{"formula": "Mo(C6H6)2(NH3) adsorbed on the Mo/N-terminated (001) surface of β-Mo2N", "xc": "r2SCAN+rVV10//rev-vdW-DF2", "remark": "the same calculation in rev-vdW-DF2 missed its lab check", "formation energy taking Mo(s), CH4(g), NH3(g) and H2(g) as the reference states [eV]": 10.31}